Te₀.₇₂Sb₀.₂₈ glass; r2SCAN with HSE06's shift (remark: a learned potential made the glass; this method failed a lab check: Tauc gap, between like materials); calculated Tauc band gap: 0.582 eV
amorphous Hf89La11 oxide; r2SCAN with HSE06's shift (remark: a learned potential made the glass); calculated Tauc band gap: 5.51 eV; refractive index at 633 nm: 2.086
Ta₀.₅₇Ti₀.₂₈Bi₀.₁₅O₂.₂₁ glass; r2SCAN with HSE06's shift (remark: a learned potential made the glass); calculated Tauc band gap: 4.23 eV; refractive index at 633 nm: 2.215
Ti₀.₇₆Bi₀.₂₄Ox glass; r2SCAN with HSE06's shift (remark: a learned potential made the glass); calculated Tauc band gap: 3.65 eV; refractive index at 633 nm: 2.435
La₀.₆₂Ti₀.₂₆Sr₀.₁₂O₁.₅₇ glass; r2SCAN with HSE06's shift (remark: a learned potential made the glass); calculated Tauc band gap: 4.76 eV; refractive index at 633 nm: 2.071
Zn₀.₆₉W₀.₂Ge₀.₁₁O₁.₅₁ glass; r2SCAN with HSE06's shift (remark: a learned potential made the glass); calculated Tauc band gap: 3.73 eV; refractive index at 633 nm: 1.932
amorphous Si65B35 oxynitride with 50% N; r2SCAN with HSE06's shift (remark: a learned potential made the glass); calculated Tauc band gap: 4.97 eV; refractive index at 633 nm: 1.718
Ca₀.₃₈Si₀.₃₂Al₀.₃O₁.₄₇ glass; r2SCAN with HSE06's shift (remark: a learned potential made the glass); calculated Tauc band gap: 6.10 eV; refractive index at 633 nm: 1.640
amorphous Ta50La28Nb22 oxide; r2SCAN with HSE06's shift (remark: a learned potential made the glass); calculated Tauc band gap: 4.61 eV; refractive index at 633 nm: 2.101
Se₀.₃₅Te₀.₂₉Sb₀.₂₁Ge₀.₁₅ glass; r2SCAN with HSE06's shift (remark: a learned potential made the glass; this method failed a lab check: Tauc gap, between like materials); calculated Tauc band gap: 1.13 eV
Zn₀.₅₁W₀.₂Si₀.₁₉Sn₀.₁O₁.₆₉ glass; r2SCAN with HSE06's shift (remark: a learned potential made the glass); calculated Tauc band gap: 3.92 eV; refractive index at 633 nm: 1.864
Hf-Zr-O glass (cation ratio Hf:Zr = 87:13); r2SCAN with HSE06's shift (remark: a learned potential made the glass); calculated Tauc band gap: 5.29 eV; refractive index at 633 nm: 2.108